Simulation summary

r²SCAN+D3(BJ)-ATM predicts that Ba2SrCl6 [P-62m] has an E_form of -3.0 eV atom⁻¹. hybrid DFT (HSE06) gives Ag3SeF2 [Immm] a computed energy gap of 0.0 eV.